When a Si vacancy near the interface of SiO2 on 4H-SiC(11-20) (6.8 Å into the 4H-SiC from interface 2, at a site bonded to 4 C) is calculated with HSE06 (remark: one site in one model; the defect moves or rebonds away from this site; this method missed its lab check), the vertical +1-to-0 level measured from the valence band maximum of 4H-SiC is 2.49 eV, the E_rel (q: +1 → 0, after the vertical transition) is 0.46 eV, the vertical 0-to-+1 level measured from the valence band maximum of 4H-SiC is 1.50 eV, the E_rel (q: 0 → +1, after the vertical transition) is 0.53 eV and the mass-weighted atomic displacement on charge capture or emission, ΔQ (+1/0) is 1.7 amu^½ Å.